Simulation summary

## D022 NbAl3
TM results
formation energy from the elements: -0.44 eV per atom

## V2CoGa [Immm, No. 71], +3.38% shear deformation between [001] and [010]
DFT (PBEsol) results
density of states within about 0.2 eV of the Fermi energy: 0.888 states/eV per atom
mean magnitude of the group velocity on the Fermi surface: 2.519 10⁵ m/s
strain energy per atom: 3.745 meV/atom
τ: 2.901 GPa